Simulation summary

## low-density a-InGaZnO4 model with ρ = 4.75 g·cm⁻³, O atom (neighbours Ga at 1.81 Å (which has 4 O), In at 2.09 Å (5 O), Zn at 2.18 Å (5 O), In at 2.41 Å (5 O)), pristine structure from quench run 8, 1 eV line broadening, absolute energy scale set by the measured peak of ZnO
r2SCAN with half a core hole results
remark: such values missed their lab check; a learned potential made the glass
oxygen K-edge XAS onset (0.25 Mb cross-section threshold): 531.89 eV
O K-edge XAS centroid (528–548 eV): 538.80 eV
O K-edge XAS peak position (1st of 3 peaks): 534.8 eV
position of the 2nd of 3 oxygen K-edge absorption peaks: 538.4 eV
O K-edge absorption peak energy (3rd of 3 peaks): 540.3 eV